First-principles data

We ran PBEsol+SOC on SrAg2Te2 in P-3m1 and found that its computed smallest direct gap is 0.499 eV.
When Ba2FeO6Sc in Fm-3m, cubic is calculated with PBEsol (remark: not the ground state; doubtful: the gap is so narrow that the bands may be inverted), the hole mass (harmonic mean over directions) is 1.290 m_e.
When Ni5Zr in Cmmm, orthorhombic (uniaxial ε_[010] = +1.6%, ε_⊥ = 0) is calculated with EAM (force field) (remark: without LO-TO splitting), the top optical phonon is 307 cm-1.
We ran HSE06 on Au2CsF3 in Immm, orthorhombic (remark: doubtful: it relaxed to a cell whose proportions differ from the given one's by over 8%; without LO-TO splitting) and found that its top optical phonon is 528 cm-1.
As measured, Te2As2Se (amorphous) has an optical gap of 0.83 eV (298 K, glass; edge at 15% transmission, 0.178 cm thick (absorption about 8 cm-1), optical transmission). We ran B1WC on Te2As2Se in C2/m and found that its computed band gap is 0.91 eV.
We ran PET-OMat-S (machine-learned potential) on Cd3MgSe6Zn2 in P3m1, trigonal (biaxially strained by +1.6% in the (11-20) plane) and found that its lowest optical phonon at the zone centre (negative if imaginary) is 24.02 cm⁻¹.
We ran HSE06+D3(BJ) on S2Se4SnTi2 in C2, monoclinic (remark: without LO-TO splitting) and found that its top optical phonon is 364 cm-1.
We ran rMS-RPBEl on B4HfY in P6/mmm, hexagonal (superlattice, 2/2 stacking) and found that its density of states within about 0.4 eV of the Fermi level is 0.222 states/eV per atom.
We ran PBEsol on Cd2InLa3 in P4/mmm, tetragonal and found that its shear modulus (Hill average) is 15.48 GPa, its Young's modulus (Hill average) is 42.06 GPa, its elastic constant C11 is 53.84 GPa, its elastic constant C12 is 44.58 GPa, its elastic constant C13 is 47.67 GPa and its elastic constant C33 is 60.85 GPa.
We ran r2SCAN on Zr6Al2GaC3 in C2/m (-2% biaxial strain in the (001) plane) and found that its lattice constant a is 5.637 Å, its lattice constant b is 9.762 Å, its lattice constant c is 7.516 Å, its density is 5.862 g/cm³, its mean distance to the nearest neighbour is 2.459 Å and its shortest distance from Zr to its first shell of neighbours is 2.275 Å.
When GaIn3P3Sb in R3m, rhombohedral is calculated with r2SCAN, the lattice constant a is 4.217 Å, the lattice constant c is 41.27 Å, the density is 4.929 g/cm³, the mean distance to the nearest neighbour is 2.518 Å, the shortest distance from Sb to its first shell of neighbours is 2.611 Å and the longest distance from Sb to its first shell of neighbours is 2.829 Å.
When BeHg4Se2Te3 in Imm2, orthorhombic is calculated with PET-OMat-S (machine-learned potential), the bulk modulus is 41 GPa.
When Sr2BeAs2 in Cmc21 is calculated with vdW-DF3-opt1, the density of states within about 0.4 eV of the Fermi level is 0.089 states/eV per atom.
When Cu4InNb in F-43m, cubic is calculated with optB88-vdW (remark: doubtful: a missing or small moment may come from starting with too little spin, or none), the volume is 14.4 Å³/atom.
We ran HSE06 on CoO2SSi in Pmc2_1, orthorhombic (pressure: 4 GPa) and found that its net moment is 0.20 μB/atom.
When O7Sb2Sr2 weberite (biaxially strained by -1.6% in the (001) plane) is calculated with r2SCAN, the longest distance from O to its first shell of neighbours is 2.008 Å and the strain normal to the (001) plane is 1.069 %.
Experimentally, SeZn (phase not stated) has a band gap of 2.82 eV (direct, low temperature). We ran LDA on SeZn in R3m, rhombohedral and found that its computed band gap is 1.25 eV.
When GaO3Y in R-3c, rhombohedral is calculated with HSE06, the computed smallest direct gap is 5.936 eV and the hole mass (harmonic mean over directions) is 1.311 m_e.
When AlCu2Pd in P4/mmm, tetragonal is calculated with PET-OMAD-S (machine-learned potential), the volume is 12.7 Å³/atom.
When BeS4Zn3 in P-43m, cubic is calculated with r2SCAN, the lattice constant a is 5.259 Å, the density is 3.806 g/cm³ and the mean distance to the nearest neighbour is 2.213 Å.
When Br4Cl4Cs3Fr in Amm2, orthorhombic is calculated with B3PW91 (remark: doubtful: it includes the strain energy of another functional's geometry), the energy of mixing from FrBrCl and CsBrCl in the C2/m structure is 0.052 meV/atom.
When AgPdTi2 in Fm-3m, cubic is calculated with LDA, the computed band gap is 0.00 eV.
When LuNbOS3 in C2, monoclinic is calculated with PBEsol, the energy of formation is -1.65 eV/atom.
When AsCd2Ge2P3 in C2, monoclinic is calculated with HSE06, the shortest distance from As to its first shell of neighbours is 2.429 Å and the longest distance from As to its first shell of neighbours is 2.642 Å.
When Pd3Cu in Pmmm is calculated with HSE06, the density of states within about 0.2 eV of the Fermi level is 0.753 states/eV per atom and the mean Fermi velocity is 3.985 10⁵ m/s.
We ran HSE06 on Ca6Se8Zr in Fm-3m, cubic and found that its lattice constant a is 11.80 Å, its density is 3.899 g/cm³, its mean distance to the nearest neighbour is 2.845 Å, its shortest distance from Ca to its first shell of neighbours is 2.949 Å and its longest distance from Ca to its first shell of neighbours is 2.957 Å.
We ran PBEsol on Ba2ZnSi in R3m and found that its volume is 35.2 Å³/atom.
We ran PBEsol on BeMgCd2Te4 in P-42m (-1.6% biaxial strain in the (001) plane) and found that its lowest optical phonon at the zone centre (negative if imaginary) is 34.27 cm⁻¹, its mean electronic relative permittivity is 7.686, its long-wavelength refractive index (mean over directions) is 2.772 and its birefringence (extraordinary less ordinary index) is 0.050.
We ran MACE-MPA-0 (machine-learned potential) on Al3Ca3NiSi2 in P-62m, hexagonal and found that its bulk modulus is 70 GPa.
When C3Si2Ti in P3m1, trigonal (pressure: 5 GPa) is calculated with PBEsol on HSE06 bands + SOC, the hole mobility at 300 K (mean over directions) is 100.3 cm²/(V s) and the hole mobility at 300 K (along c) is 50.53 cm²/(V s).
We ran vdW-DF2 on AuH2Li in R-3m, rhombohedral and found that its elastic constant C13 is 15.77 GPa, its elastic constant C33 is 81.28 GPa, its elastic constant C44 is 14.50 GPa, its Poisson's ratio (Hill average) is 0.278, its longitudinal speed of sound in a polycrystal is 2.624 km/s and its transverse speed of sound in a polycrystal is 1.455 km/s.
We ran r2SCAN on Au2Si2Y in I4/mmm, tetragonal (remark: without LO-TO splitting) and found that its top optical phonon is 483 cm-1.